{"formula": "short-circuited ZrN(111)/HfO2(001)/ZrN(111) capacitor with a polar Pca2_1 film and N-terminated electrodes", "case": "8 cation planes thick, rock-salt ZrN strained to fit the film, abrupt single-domain model, polarization counted from cubic fluorite", "xc": "PBEsol on r2SCAN+rVV10 geometries", "remark": "the same calculation in HSE06 missed its lab check; the electrode is strained by up to 6.9%; an electrode reconstructed", "hole Schottky barrier height with polarization pointing toward the interface [eV]": 0.79}
{"formula": "short-circuited Pt(111)/ZrO2(001)/Pt(111) capacitor with a polar Pca2_1 film", "case": "8 cation planes thick, fcc Pt strained to fit the film, abrupt single-domain model, polarization counted from cubic fluorite", "xc": "PBEsol with a finer k-mesh on r2SCAN+rVV10 geometries", "remark": "the same calculation in HSE06 missed its lab check; the electrode is strained by up to 5.3%; an electrode reconstructed", "hole Schottky barrier height with polarization pointing toward the interface [eV]": 1.25}
{"formula": "(001)-oriented o-Hf0.5Zr0.5O2 (Pca2_1) between two shorted SrVO3(001) electrodes terminated by VO2 planes", "case": "8 cation planes thick, ordered alloy, cubic perovskite SrVO3 strained to fit the film, abrupt single-domain model, polarization counted from cubic fluorite", "xc": "RPBE on r2SCAN+rVV10 geometries", "remark": "the same calculation in HSE06 missed its lab check; the electrode is strained by up to 6.8%; an electrode reconstructed; sensitive to spin", "hole Schottky barrier height with polarization pointing toward the interface [eV]": 1.51}